Computed values

Formula  Symmetry  Case  Theory  Result
(010) LaBiO₂Se surface  P2₁/m  4.1 Å film  DFT-PBEsol  γ_surf 0.52 J/m²
WB4  P63/mmc  (10-10) surface, 5.1 Å film  DFT-PBEsol  work function φ 4.87 eV